Calculated properties

LaAgW2O8 [C2/m] by PW91 (remark: doubtful: it includes the strain energy of another functional's geometry) => formation energy -2.34 eV per atom
Pb3Si3P8 [Pm] by PBE => formation energy 0.13 eV per atom